{"compound": "NiTiSi4", "space_group": "C2/m", "system": "Si_Ni^0 center, 36-atom cell", "method": "HSE", "density of states within about 0.4 eV of the Fermi energy [states/eV per atom]": 0.318}
{"compound": "MoV3B4", "space_group": "Pm", "method": "GGA-PBEsol", "density of states within about 0.4 eV of the Fermi energy [states/eV per atom]": 0.381, "VRH shear modulus G [GPa]": 234.5, "Hill Young's modulus E_H [GPa]": 558.0, "maximum zone-centre phonon frequency ω_max of the modelled cell [1/cm]": 764.3, "formation energy referenced to the Pnma phases of VB and MoB [meV per atom]": -15.32, "ν (Hill average)": 0.190}
{"compound": "ZnRu2Ba3O9", "space_group": "P-3m1", "method": "r²SCAN", "density of states within about 0.4 eV of the Fermi energy [states/eV per atom]": 0.615}
{"compound": "Ga9In2Mg", "space_group": "P4/mmm", "system": "Ge_In center, 1 in 8", "method": "GGA-PBEsol", "density of states within about 0.4 eV of the Fermi energy [states/eV per atom]": 0.381}
{"compound": "Sn3Si5C6Ge2", "space_group": "R3m", "system": "N_C center (site 3 of 6), 16.7% N", "method": "rVV10", "density of states within about 0.4 eV of the Fermi energy [states/eV per atom]": 0.210}
{"compound": "Zr2PS2", "space_group": "R-3m", "system": "I_S center, 1 in 14", "method": "LDA", "density of states within about 0.4 eV of the Fermi energy [states/eV per atom]": 0.336}
{"compound": "NiPdGe", "space_group": "P4/nmm", "system": "Mo_Pd center, 25% Mo", "method": "HSE", "density of states within about 0.4 eV of the Fermi energy [states/eV per atom]": 0.430}
{"compound": "Pb3InZr5", "space_group": "P63/mcm", "system": "Hg_In center, 1 in 4", "method": "HSE", "density of states within about 0.4 eV of the Fermi energy [states/eV per atom]": 0.531}
{"compound": "Ni2Pt2Co", "space_group": "I4mm", "system": "Pt_Co^0 center, 25-atom cell", "method": "EV93", "density of states within about 0.4 eV of the Fermi energy [states/eV per atom]": 1.223, "spin polarization near the Fermi level [%]": -53.56, "total spin magnetic moment of the cell [μB]": 18.05, "maximum atom-resolved spin moment [μB]": 1.903}
{"compound": "V2Ta3Ti3C4", "space_group": "P3m1", "method": "GGA-PBEsol", "density of states within about 0.4 eV of the Fermi energy [states/eV per atom]": 0.709, "spin polarization near the Fermi level [%]": 11.45, "maximum atom-resolved spin moment [μB]": 1.298}
{"compound": "Ba2CuGa7", "space_group": "Cmm2", "system": "Cd substituting for Ga (site 2 of 5), 1 in 21", "method": "HSE12s", "remark": "doubtful", "density of states within about 0.4 eV of the Fermi energy [states/eV per atom]": 0.314}
{"compound": "VTa6C7", "space_group": "R-3m", "method": "r²SCAN", "density of states within about 0.4 eV of the Fermi energy [states/eV per atom]": 0.343}
{"compound": "Cr5Re", "space_group": "P-1", "method": "r²SCAN", "density of states within about 0.4 eV of the Fermi energy [states/eV per atom]": 0.844, "VRH shear modulus G [GPa]": 146.6, "Hill Young's modulus E_H [GPa]": 377.4, "ν (Hill average)": 0.287, "v_L (polycrystal) [km/s]": 6.899, "aggregate shear-wave velocity V_S [km/s]": 3.770}
{"compound": "IrNi2", "space_group": "I4/mmm", "system": "Pt substituting for Ni, 1 in 18", "method": "optPBE-vdW", "density of states within about 0.4 eV of the Fermi energy [states/eV per atom]": 1.778}
{"compound": "SnTa3", "space_group": "P4/mmm", "method": "HISS", "density of states within about 0.4 eV of the Fermi energy [states/eV per atom]": 0.533}
{"compound": "Sc3Ni7P4", "space_group": "C2/m", "system": "Mn substituting for Ni (site 2 of 4), 1 in 14", "method": "GGA-PBEsol", "density of states within about 0.4 eV of the Fermi energy [states/eV per atom]": 0.594, "spin polarization near the Fermi level [%]": 0.83, "total spin magnetic moment of the cell [μB]": 2.6, "maximum atom-resolved spin moment [μB]": 2.084}
{"compound": "Sr4Ba3", "space_group": "I4/mmm", "system": "K_Sr center (next to 6 Ba and 8 Sr), 1 in 20", "method": "HSE", "density of states within about 0.4 eV of the Fermi energy [states/eV per atom]": 1.200}
{"compound": "Sn3InLa3", "space_group": "P-1", "system": "V_La^0 center (8-fold site), 28-atom cell", "method": "GGA-PBEsol", "density of states within about 0.4 eV of the Fermi energy [states/eV per atom]": 0.687}
{"compound": "CdHgOSe", "space_group": "Pca21", "method": "GAM", "density of states within about 0.4 eV of the Fermi energy [states/eV per atom]": 0.276}
{"compound": "Ga2Mg", "space_group": "I4/mmm", "system": "In_Mg center, 1 in 9", "method": "LDA", "density of states within about 0.4 eV of the Fermi energy [states/eV per atom]": 0.402}
{"compound": "IrRu5W2", "space_group": "I4/mmm", "system": "V_Ru^0 center (next to 8 Ru and 4 W), 32-atom cell", "method": "r2SCAN+SOC", "density of states within about 0.4 eV of the Fermi energy [states/eV per atom]": 0.785}
{"compound": "AlMn8CrTa2", "space_group": "P3m1", "system": "V_Mn^0 center (next to 3 Al, 6 Mn and 3 Ta), 36-atom cell", "method": "r2SCAN+rVV10", "remark": "doubtful", "density of states within about 0.4 eV of the Fermi energy [states/eV per atom]": 0.970, "spin polarization near the Fermi level [%]": 6.54, "total spin magnetic moment of the cell [μB]": 21.94, "maximum atom-resolved spin moment [μB]": 2.564}
{"compound": "Ti4La3CaO12", "space_group": "Pm", "system": "F_O center (site 7 of 8), 1 in 24", "method": "r2SCAN+D3(BJ)-ATM", "density of states within about 0.4 eV of the Fermi energy [states/eV per atom]": 0.424}
{"compound": "Ta2NbWS8", "space_group": "P3m1", "system": "neutral Nb vacancy, 48-atom cell", "method": "r2SCAN+rVV10", "density of states within about 0.4 eV of the Fermi energy [states/eV per atom]": 0.448}